DFT results

## Hf2S2TeSe (P-1)
r2SCAN+D3(BJ) results
average distance d_avg from Te to the 3 nearest atoms: 2.883 Å

## WMo3Te7S (Pm)
PBE+D3(BJ) results
average distance d_avg from Te to the 3 nearest atoms: 2.737 Å
average distance d_avg from S to the 3 nearest atoms: 2.521 Å

## ordered MoS0.75Te1.25 (Pm)
rev-vdW-DF2 results
average distance d_avg from Te to the 3 nearest atoms: 2.726 Å

## Bi4Sb4Se6TeS5 (Pm)
PBE+D3(BJ) results
average distance d_avg from Te to the 3 nearest atoms: 3.016 Å
average distance d_avg from S to the 3 nearest atoms: 2.704 Å

## SnGe7Se5TeS2 (Pm)
rev-vdW-DF2 results
average distance d_avg from Te to the 3 nearest atoms: 2.789 Å
average distance d_avg from S to the 3 nearest atoms: 2.539 Å

## In6Te5S (Cm)
PBE+D3(BJ) results
average distance d_avg from Te to the 3 nearest atoms: 2.901 Å